DFT results

LAK on r2SCAN geometries run on amorphous InGaZnO_x (In/Ga/Zn molar ratio 4/2/3), O atom (bonded to 1 In, 1 Ga and 1 Zn; 3.47 Å from the defect) at interstitial H (charge +1; as a hydroxyl; nearest metals Zn at 2.5 Å, In at 2.6 Å, In at 2.9 Å, In at 3.1 Å and Ga at 3.2 Å) (remark: such values missed their lab check; a learned potential made the glass) finished: quadrupole coupling C_Q of ¹⁷O = 4.31 MHz
HSE06 + Boltzmann transport with a constant mean free path run on tetragonal Ba1 Ga4 (I4/mmm, no. 139), cell and coordinates from the r²SCAN meta-GGA (remark: not checked against measurements) finished: transverse orbital magnetoresistance Δρ/ρ (averaged over three axes, with field times mean free path at 100 T nm) = 5.3 %, transverse orbital magnetoresistance Δρ/ρ (averaged over three axes, with field times mean free path at 1000 T nm) = 77 %, longitudinal orbital magnetoresistance Δρ/ρ (averaged over three axes, with field times mean free path at 100 T nm) = 3.1 %, longitudinal orbital magnetoresistance Δρ/ρ (averaged over three axes, with field times mean free path at 1000 T nm) = 31 %
ωB97M-V//ωB97X-D3(BJ) run on gas-phase dissociation Me2SO⁺ → CH3S(O)CH2⁺ (rearranged) + H, parent molecule: dimethyl sulfoxide (remark: not checked against measurements) finished: dissociation energy at 0 K = 2.77 eV
r2SCAN run on InP (F-43m) with C on 3.7% of the P sites (7.3×10²⁰ cm⁻³), periodic array of neutral dopants, at the undoped r2SCAN+rVV10 lattice, no spin-orbit coupling (remark: the same calculation in HSE06 missed its lab check) finished: calculated change in the band gap (undoped host with as many holes in jellium) = 0.014 eV, rise of the absorption edge (undoped host with as many holes in jellium) = 0.373 eV, optical effective mass (undoped host with as many holes in jellium) = 0.520 m_e, unscreened plasma energy (undoped host with as many holes in jellium) = 1.39 eV
r2SCAN + one-dimensional multiphonon theory with HSE06 coupling run on diamond cubic Si, Nb_i defect, μ_tot(q = +1) = 2 μB, μ_tot(q = 0) = 1 μB (remark: from an extrapolated curve; other routes probably dominate; such values missed their lab check badly, and real capture can be far faster) finished: direct multiphonon capture cross-section at 300 K (electron capture at charge +1) = 2.2e-19 cm², direct multiphonon capture cross-section at 300 K (hole capture at charge 0) = 3.3e-18 cm²
RPBE run on fcc Al, Pd_Al defect (remark: the same calculation in PBEsol missed its lab check) finished: isotropic principal value of the elastic dipole (positive if it expands the crystal) = -2.4 eV
PBE0-D3(BJ)//ωB97X-D3(BJ) run on gas-phase dissociation TiEtCl → TiCl + C2H5 (remark: not checked against measurements) finished: bond dissociation energy at 0 K = 2.46 eV
HSE06 on r2SCAN geometries run on amorphous InGaZnO4 of low density (5.24 g/cm³), Ga atom (bonded to 4 O; 3.36 Å from the defect) at an O vacancy holding two H (charge +2; as one H on metal and a hydroxyl; the missing O was bonded to 2 Ga and 1 Zn; nearest metals Ga at 1.8 Å, Zn at 2.0 Å, Ga at 2.7 Å, Zn at 3.1 Å and Zn at 3.6 Å) (remark: such values missed their lab check; a learned potential made the glass; the sign means little, as η is near 1) finished: quadrupole coupling C_Q of ⁷¹Ga = 19.2 MHz
r2SCAN run on ZrO2 with the monoclinic P21/c structure, Ca acceptors on 3.12% of the cation sublattice, O-site vacancies (1.56%) providing charge compensation, epitaxial constraint: polar phase (001), biaxial strain -2%, orientation of lowest energy for this phase, 1 SQS, Zr31CaO63 (remark: not checked against measurements) finished: energy relative to the polar Pca21 film = -32.6 meV per formula unit
rev-vdW-DF2//r2SCAN+rVV10 run on crystalline ZnF2 (P42/mnm), etch reaction ZnF2(s) + CH3OH(g) → ZnF(OCH3)(g) + HF(g) (remark: only r2SCAN+rVV10 has a lab check's verdict) finished: overall reaction energy per atom removed = 2.50 eV
ωB97M-V//ωB97X-D3(BJ) run on gas-phase dissociation SiMe3(NiPr2) → SiMe3 + NiPr2 (remark: not checked against measurements) finished: bond dissociation energy at 0 K = 4.03 eV
HSE06 on r2SCAN geometries run on amorphous InGaZnO_x (In/Ga/Zn molar ratio 10/1/1), In atom (bonded to 5 O; 2.67 Å from the defect) at interstitial H (charge +1; as a hydroxyl; nearest metals Zn at 2.2 Å, In at 2.6 Å, In at 2.7 Å, In at 2.8 Å and In at 2.9 Å) (remark: such values missed their lab check, which had only other elements; a learned potential made the glass) finished: quadrupole coupling C_Q of ¹¹⁵In = -146 MHz
HSE06 on r2SCAN geometries run on amorphous InGaZnO_x (In/Ga/Zn molar ratio 4/1/1), In atom (bonded to 5 O and 1 H; to 5 O without the defect; 2.12 Å from the defect) at interstitial H (charge -1; as H on metal; nearest metals In at 1.8 Å, In at 2.1 Å, Zn at 2.2 Å, Zn at 2.8 Å and Ga at 3.0 Å) (remark: such values missed their lab check, which had only other elements; a learned potential made the glass; the structure isn't a minimum in HSE06; usually not the lowest form at this charge) finished: quadrupole coupling C_Q of ¹¹⁵In = -249 MHz
HSE06 run on zinc blende BP, C_i defect (remark: a lower state may be missing; this method missed its lab check) finished: transition level above valence band (+1/0) = 0.94 eV, transition level below conduction band (+1/0) = 1.02 eV, transition level above valence band (0/-1) = 1.64 eV, transition level below conduction band (0/-1) = 0.32 eV
ωB97M-V/C-PCM//B3LYP-D4 run on aqueous cleavage of the Si-N bond of Si(OSi(OH)3)(OH)2-NHSiH3 (a cluster model of nitride with silica on it) by acid hydrolysis with H3O⁺, 3 additional explicit water molecules, 1 M etchant, associative mechanism (remark: this method missed its lab check; in ωB97M-V/SMD it lies below a neighboring minimum, so is no barrier from that side) finished: Gibbs energy of the second transition state relative to the separated reactants (H transfer, 25 °C) = 20.4 kJ/mol
r2SCAN+rVV10 run on non-crystalline SiCN hydrogenated to 39 at.% H (cell formula Si36N22C28H54), reaction Si-N + H2S → Si-SH + H-N of one molecule with one Si-N bond, at one 1.77 Å bond picked for a low transition state, with the attacked Si bonded to 2 N and 2 C, and the leaving N to 1 H and 2 Si at angles of 116° and 118° to the bond, in the product (remark: the glass is a bond-switching model; the attacked bond doesn't fully break) finished: distance from the attacked Si to the leaving N = 2.14 Å, distance from the attacked Si to the molecule's S = 2.23 Å, distance from the molecule's S to the transferred H = 2.72 Å, distance from the leaving N to the transferred H = 1.02 Å